HISS predicts that a C dangling bond (backed by three Si, a C adatom over a second-layer C) with added H near the interface of nitrided SiO2 on the polar faces of 4H-SiC (depth 0.4 Å in the nitrided amorphous SiO2 from interface 1 with the Si-face (0001) 4H-SiC) (remark: one site in one model; shallow levels aren't counted; a lower structure may be missing; the defect moves or rebonds away from this site; a nearby site is lower; a lower state of another sort isn't counted) has a stable charge with the Fermi level at the VBM of 4H-SiC of 2 e and a stable charge with the Fermi level at the CBM of 4H-SiC of 0.00 e.